{"formula": "InAl3As2P2", "sg": "Pmm2", "xc": "PBEsol", "B0 [GPa]": 74}
{"formula": "palladium rhodium selenide (PdRhSe3)", "sg": "R-3", "xc": "PBEsol", "B0 [GPa]": 118}
{"formula": "Fe-Co-Pd-Cu compound FeCo4Pd6Cu", "sg": "Pmm2", "xc": "EAM (force field)", "B0 [GPa]": 182}
{"formula": "Mg-Au-Ag-Al compound Mg2Au4AgAl", "sg": "R-3m", "xc": "PET-MAD-S 1.6 (machine-learned potential)", "B0 [GPa]": 99}